With BEEF-vdW, we obtain for neutral As on the P site (As_P) in In2AlPAs2 [I-4m2] (vs. pure elements, 30 atoms/cell) (remark: doubtful: it includes the strain energy of another functional's geometry) a formation energy of 0.14 eV.